DFT results

MgO, (Ti(Mg)–V(O)) defect complex, charge +1, spin 1/2, about C2v symmetry, nucleus: O with 1 Ti at 2.01 Å and 5 Mg at 2.14 to 2.22 Å, 2.01 Å from the atom with the most spin, mean of 2 alike | r2SCAN on HSE06 geometries (remark: in a test radical the isotropic part was over 25% off the all-electron value) | ¹⁷O hyperfine coupling (A_xx + A_yy + A_zz)/3: 3.87 MHz | electron–nuclear dipolar coupling constant T for ¹⁷O (A∥ = A_iso + 2T): -0.29 MHz
tetragonal MgZnSe2 (P-4m2), Si(Zn), chemically ordered alloy | DD-RSH-CAM | (+2/0) charge transition level above the VBM: 2.41 eV | (+2/0) charge transition level below the CBM: 1.34 eV